HSE06-D3(BJ)//r2SCAN+rVV10 predicts that a neutral Sn atom on Ge's site in Ge(001)-2x1:H (1.28 nm² supercell) (remark: r2SCAN+rVV10 missed its lab check) has a segregation energy from the ninth atomic layer to the top atomic layer (negative if favourable) of -0.04 eV, a segregation energy from the ninth atomic layer to the second atomic layer (negative if favourable) of -0.09 eV, a segregation energy from the ninth atomic layer to the third atomic layer (between the dimer rows) (negative if favourable) of -0.21 eV, a segregation energy from the ninth atomic layer to the third atomic layer (under a dimer row) (negative if favourable) of 0.12 eV, a segregation energy from the ninth atomic layer to the fourth atomic layer (between the dimer rows) (negative if favourable) of -0.13 eV and a segregation energy from the ninth atomic layer to the fourth atomic layer (under a dimer row) (negative if favourable) of 0.13 eV. DFT (r2SCAN) predicts that Lu-substituted wurtzite Ga₀.₇₅Sc₀.₂₅N (12.5% cation-site substitution) (0 GPa, Ga₃₀Sc₁₂Lu₆N₄₈ quasirandom supercell, single configuration) (remark: not checked against measurements) has an electromechanical coupling kt² of 14.7 %. CCSD(T)//ωB97X-D3(BJ) predicts that the gas-phase ion-pair dissociation e⁻ + CH₂SiH₃ → SiH₃CH⁺ (rearranged) + H⁻ + e⁻ (parent molecule: silylmethyl radical) (remark: not checked against measurements) has a thermochemical threshold energy at 0 K of 10.40 eV. PBEsol (partly with r2SCAN force constants) + T-matrix predicts that an Er(Si) center in beta-Si₃N₄ (defect charge of -1) (remark: not checked against measurements; the defect's scattering is probably a little low; a weak resonance can come from the cell's size; this method makes the pure crystal's conductivity far too high) has a resonant phonon-scattering frequency of 2.2 THz.